DFT results

a single Nb adatom on Mo(110); r2SCAN+rVV10; d_TS(ad–Mo), shortest, lowest-barrier hop: 2.41 angstrom; transition-state height above the clean surface's topmost atom, for the lowest-barrier hop: 1.92 angstrom; Bader charge at the transition state for the most favourable hop: 0.36 e; magnitude of the adatom's Hirshfeld spin moment at the transition state of the lowest-barrier hop: 0.00 μ_B